crystal & symmetry & case & theory & remark & result \\
\hline
Rh(hfac)(CO)2 adsorbed on Rh(111) precovered with 2.5 CH3 per nm² & - & 1.57 nm² cell, hfac: hexafluoroacetylacetonate & r2SCAN+rVV10//rev-vdW-DF2 & the same calculation in rev-vdW-DF2 missed its lab check on clean surfaces; the search may have missed a lower arrangement of the layer; the slab's lower magnetic state isn't used & adsorption energy (negative if bound) -4.26 eV; change in adsorption energy from the clean surface (positive if weaker) -0.01 eV \\
bare Co(0001) & - & O atom (bonded to H and C, and to Co of the surface) of intact adsorbed CF3COOH, coverage 1.19 per nm² & r2SCAN ΔSCF on r2SCAN+rVV10 geometries & its lab check passed, but had no case like this & core-level O 1s binding energy (from the Fermi level, calibrated to one measured line) 533.03 eV \\
4H-silicon carbide & #186 & Ge_{Si}-Mg_{Si}, on a hexagonal Si lattice site and a quasi-cubic Si lattice site, respectively, total spin moment 2 μB in the 0 charge state and 1 μB in the -1 charge state & HSE & the pair isn't bound at some charges; the carrier changes its orbital on the way; from an extrapolated curve; such barriers missed their lab check, and real ones can be far lower & classical capture barrier from the configuration-coordinate curves (hole capture at charge -1) 0.14 eV \\
hydroxyl-covered wurtzite-type ZnO(0001) bearing 5.6 bridge-bonded OH groups per square nanometer & - & surface O atom (bonded to 2 H and Zn; donating 2 H bonds to O; 0.6 Å above the adsorbate-free surface's top heavy atom) beside intact adsorbed hexafluoroacetylacetone (enol), adsorbed at a surface density of 0.92 × 10¹⁴ per cm² & r2SCAN ΔSCF on r2SCAN+rVV10 geometries & its lab check passed, but had no case like this; the slab has an unscreened polarization field; the slab's own field lowers the top's lines by roughly 0.2 eV against the substrate's; a bond of the surface opens & core-level O 1s binding energy (from the vacuum level of the adsorbate-free surface, calibrated to one measured line) 535.78 eV; core-level O 1s binding-energy shift (relative to the substrate's own line) 2.50 eV; initial-state part of the O 1s shift (relative to the substrate's own line) 0.76 eV \\
amorphous InGaZnO_x (In/Ga/Zn molar ratio 5/1/3) & - & O atom (bonded to 2 In and 1 Zn; 3.96 Å from the defect) at an O vacancy holding two H (charge 0; as two H on metals; the missing O was bonded to 2 In and 2 Zn; nearest metals In at 2.1 Å, Zn at 2.3 Å, In at 2.4 Å, Zn at 2.6 Å and Zn at 3.7 Å) & r²SCAN & such values missed their lab check; a learned potential made the glass & quadrupole coupling C_Q of ¹⁷O 5.21 MHz; field-gradient asymmetry η 0.44 \\
α-quartz SiO2 & P3221 & B on Si's site next to interstitial K, charge +1, spin 1/2, about C1 symmetry, nucleus: O with 1 Si at 1.65 Å and 1 K at 2.44 Å, with the most spin & PBEsol on HSE06 geometries & - & isotropic ¹⁷O hyperfine coupling a -21.7 MHz; axial ¹⁷O hyperfine coupling b (A∥ = a + 2b) -113 MHz; quadrupole coupling eQVzz/h of ¹⁷O -12.9 MHz; net spin on the atom (in its Voronoi cell) 0.774 electrons \\
the reaction CH3CH2CH3* → CH3CHCH3* + H* on Al-terminated NiAl(100) & - & - & RPBE//rev-vdW-DF2 & the reactant is unbound in this method, so this means little & activation barrier from the adsorbed reactant 1.21 eV \\
Ga2O3 (amorphous) & - & O atom (neighbours Ga at 1.81 Å (which has 4 O), Ga at 1.89 Å (5 O), Ga at 1.94 Å (5 O)), non-defective cell, melt-quench realization 5 & HSE06 ΔSCF on r2SCAN geometries & not checked against measurements; a learned potential made the glass & core-level O 1s binding-energy shift (relative to its element's mean in the defect-free film) -0.72 eV \\